With r2SCAN+D3(BJ), we obtain for the (11-20) surface plane of rhombohedral CuLi3Cl4 [No. 160] (3.8 Å thick film) an ionization energy of 6.07 eV. With optB88-vdW, we obtain for the (010) surface plane of triclinic LiC2HO2 [No. 2] (9.4 Å thick film) an ionization energy of 6.62 eV. With r2SCAN, we obtain for the (100) surface plane of orthorhombic FeLuO3 [No. 62] (8.3 Å thick film) an ionization energy of 4.89 eV. With r2SCAN+D3(BJ)-ATM, we obtain for a 2D slab of monoclinic ZrS3 (zirconium trisulfide) [No. 11] (1L) an ionization energy of 6.30 eV. Calculations on the (110) surface plane of orthorhombic Pd3Tl2Se4 [No. 69] (10.8 Å thick film) with PBEsol yield an ionization energy of 5.01 eV. With PBEsol, we obtain for the (11-20) surface of KZn4P3 [R-3m] (8.0 Å film) an ionization energy of 4.27 eV. Calculations on the (110) surface plane of orthorhombic SnTiS4 [No. 74] (5.0 Å thick film) with LDA yield an ionization energy of 6.06 eV. With LDA, we obtain for the (010) surface plane of orthorhombic ScLa3O6 [No. 38] (18.7 Å thick film) an ionization energy of 4.94 eV. Calculations on the (100) surface plane of monoclinic CdCs2AsH [No. 11] (21.7 Å thick film) with r2SCAN yield an ionization energy of 2.19 eV. With rVV10, we obtain for the (110) surface plane of monoclinic VLiSi2O6 [No. 15] (12.5 Å thick film) an ionization energy of 4.44 eV. With HSE06, we obtain for the (010) surface of InGa2AlO6 [C2/c] (9.0 Å film) an ionization energy of 7.67 eV. Calculations on a sheet of Mo2SSeTe2 [C2/m] (1 layer) with mBEEF (remark: doubtful) yield an ionization energy of 6.13 eV. Calculations on the (100) surface of AgSbS [Pnma] (6.2 Å film) with PBEsol yield an ionization energy of 4.79 eV. Calculations on the (100) surface plane of tetragonal MgRb2Cl2I2 [No. 139] (12.7 Å thick film) with HISS+SOC yield an ionization energy of 6.13 eV. With HSE06, we obtain for the (110) surface plane of orthorhombic Ca2CdAsBi [No. 36] (8.6 Å thick film) an ionization energy of 3.32 eV. With PBEsol, we obtain for a (110) slab of BiAuSr2 (thickness ~8 Å, As replacing the outermost Bi atoms) an ionization energy of 2.98 eV. With PBEsol, we obtain for the (010) surface plane of monoclinic ordered Mg0.5Cd0.5S0.5Se0.5 [No. 6] (6.2 Å thick film) an ionization energy of 5.98 eV. With HSE06, we obtain for the (11-20) surface plane of ilmenite-type zinc metasilicate [No. 148] (7.1 Å thick film) an ionization energy of 8.08 eV. Calculations on a 2D slab of monoclinic TiZrHfS6 [No. 8] (number of layers: 2) with HSE12s yield an ionization energy of 6.87 eV. Calculations on a 2D slab of monoclinic SnZr2Hf2S10 [No. 12] (number of layers: 2) with r2SCAN+D3(BJ) yield an ionization energy of 6.82 eV. With HSE06, we obtain for the (001) surface plane of α-gallium(II) bromide [No. 52] (15.0 Å thick film) an ionization energy of 7.28 eV. With PBEsol, we obtain for a (100) slab of NiRb2Sb2 (~7 Å thick, indexed on the ordered crystal's axes, outermost Sb replaced by Bi) an ionization energy of 2.48 eV. With BEEF-vdW, we obtain for the (100) surface plane of tetragonal Al2BaTe4 [No. 125] (12.7 Å thick film) an ionization energy of 5.69 eV. Calculations on a 2D slab of orthorhombic ScOCl (scandium oxychloride) [No. 59] (number of layers: 3) with r2SCAN+rVV10 yield an ionization energy of 8.68 eV. With rev-vdW-DF2, we obtain for the (100) surface plane of tetragonal Tl2FrCl3 [No. 139] (9.4 Å thick film) an ionization energy of 5.54 eV. Calculations on the (100) surface plane of monoclinic Zn6S5Se [No. 5] (17.2 Å thick film) with TM yield an ionization energy of 5.95 eV. Calculations on the (110) surface plane of tetragonal MoSnO4 [No. 109] (4.7 Å thick film) with PBEsol (remark: not the ground state) yield an ionization energy of 6.69 eV. With HSE06, we obtain for a 2D slab of monoclinic Sn2CaBr6 [No. 12] (1L) an ionization energy of 7.14 eV. With r2SCAN, we obtain for the (110) surface plane of orthorhombic HgPb2F6 [No. 71] (10.0 Å thick film) an ionization energy of 7.10 eV. Calculations on a 2D slab of TiZr2S6 with MS2 yield an ionization energy of 6.56 eV. With r2SCAN, we obtain for the (11-20) surface of MgSn2As2 [R-3m] (4.0 Å film) an ionization energy of 4.58 eV. Calculations on the (001) surface plane of monoclinic SrSeO3 (strontium selenite) [No. 11] (18.7 Å thick film) with PBEsol+D3(BJ) yield an ionization energy of 5.62 eV.